At the DFT-r2SCAN level, a Cl dopant on a N site (ClN) (site 2 of 3) in Ti8N4O [P-4m2] (1 in every 8 substituted) (remark: doubtful) shows a substitution energy of 4.13 eV. At the DFT-PBEsol level, a (110) slab of TiMoSi4 [C2/m] (thickness t = 10.1 Å) shows an E_surf of 1.64 J m⁻². According to HSE03, Hf2ZrSSe3Te2 [Cm] has a calculated band gap of 0.26 eV. At the DFT-HSE06 level, Lu substituting for Mg (4-fold site) in Mg3BN3 [P4/mmm] (1 in 12) (remark: doubtful: it includes the strain energy of another functional's geometry) shows a substitution energy of -0.84 eV.